{"formula": "C₃Ge₂Sn₃", "sg": "#35", "xc": "PBEsol", "remark": "doubtful: the cell and its end members may not have kept one structure", "energy of mixing ΔE_mix (reference states: Sn₃C₅ and Sn₃Ge₅, both in space group P4̄3m) [meV per atom]": -23.89}
{"formula": "ordered Sn₁.₅Ge₁.₅C", "sg": "#160", "xc": "LDA", "remark": "doubtful: the cell and its end members may not have kept one structure", "energy of mixing ΔE_mix (reference states: Sn₃C₅ and Sn₃Ge₅, both in space group P4̄3m) [meV per atom]": 195.8}